DFT results

hexagonal TaSi₂(0001) on face-centered cubic Pd(111) by r2SCAN+rVV10 → interface separation energy 5.20 J/m², shortest interfacial contact distance 2.45 Å, contact potential difference (CPD) -1.09 eV